Simulation summary

With LDA + Kubo-Greenwood on PBEsol geometries, we obtain for amorphous solid Co₃₅Mo₆₅ (melt-quenched, collinear FM starting moments, without lattice vibrations) (remark: the same calculation in PBEsol missed its lab check on glasses; a learned potential made the glass) a residual resistivity for spin along the initial magnetization, that channel alone of 200 uOhm cm and a residual resistivity of the spin channel antiparallel to the starting moments of 200 uOhm cm. With PBEsol + Kubo-Greenwood, we obtain for amorphous solid Co₃₅Al₆₅ (melt-quenched, collinear FM starting moments, without lattice vibrations) (remark: this method missed its lab check on glasses; a learned potential made the glass) a residual resistivity for spin along the initial magnetization, that channel alone of 400 uOhm cm and a residual resistivity of the spin channel antiparallel to the starting moments of 400 uOhm cm.